Computed values

## FeTaSi(100) surface in Pnma, 6.1-Å-thick slab
r²SCAN+rVV10 results
WF: 5.0 eV

## Nb₄Ga₂AlScO₁₆ in P1
GGA-PBEsol results
excess enthalpy over a mechanical mixture of P1̄ ScGaNb₂O₈ and P1̄ AlGaNb₂O₈: 4.845 meV atom⁻¹

## AgY₂Mg(110) surface in P4/mmm, 5.2-Å-thick slab
HSE06 results
DOS within ~0.2 eV of E_F: 0.937 states/eV per atom

## Ni₃Ti₃HfSi₅ in Pm
r²SCAN results
a: 6.610 angstrom
b: 3.507 angstrom
unit-cell edge length c: 7.425 angstrom